Simulation summary

compound & symmetry & functional & bulk modulus K [GPa] \\
\hline
Cu₂SnGeP₄ & I4̄ & MACE-MPA-0 (machine-learned potential) & 65 \\
BaSrBiF & P4/nmm & DFT-LDA & 33 \\
Sr₂IrZn & Amm2 & PET-MAD-S 1.6 (machine-learned potential) & 33 \\
LaPt2Au & P4/mmm & HSE06 hybrid DFT & 134 \\
Ba2CaSnSe4 & P2/m & PET-MAD-S 1.6 (machine-learned potential) & 44 \\
Ca3SSe2 & P-3m1 & PET-OMat-S+D3(BJ) (machine-learned potential) & 54 \\
TiCuZnGe & Pmmm & HSE06 hybrid DFT & 125 \\
Ta₃In₃Al₂ & P6̄2m & HSE06 hybrid DFT & 131 \\